DFT results

compound  space group  system  theory  remark  result
PtPdCo2Si4  Pm  -  MACE-MPA-0 (machine-learned potential)  -  bulk modulus B 182 GPa
cubic silver tantalate  -  -3% equibiaxial strain in (001)  DFT-LDA  -  hole eff. mass (directional harmonic avg.) 0.785 m_0; E_strained − E_unstrained 41.79 meV/atom; half-trace of the in-plane stress tensor (compression negative) -20.05 GPa
ordered Ga0.5Al0.5N  P3m1  ε_biax = +1% in the (0001) plane, all other strains zero  GGA-PBEsol  without LO-TO splitting  highest optical phonon frequency at Γ 686 cm-1
shcherbinaite (divanadium pentoxide)  -  ε_biax = +1% in the (100) plane, all other strains zero  GGA-PBEsol  -  average nearest-neighbor distance 1.693 Å; shortest O–X distance (X in the first shell) 1.582 Å; maximum distance from O to its first-shell neighbors 2.041 Å